CsZnP [P-6m2] was studied in PET-MAD-S 1.6 (machine-learned potential), where its single-crystal elastic constant C44 equals 16.88 GPa, its ν_H equals 0.211, its v_L (polycrystal) equals 4.038 km/s, its v_t (polycrystal) equals 2.443 km/s and its θ_D from elastic constants equals 264.7 K.
MoIr₇ [P-6m2] (in the unit cell of MoCo₇) was studied in PET-OMat-S (machine-learned potential), where its single-crystal elastic constant C44 equals 356.9 GPa, its ν_H equals 0.322, its v_L (polycrystal) equals 7.914 km/s, its v_t (polycrystal) equals 4.059 km/s and its θ_D from elastic constants equals 605.8 K.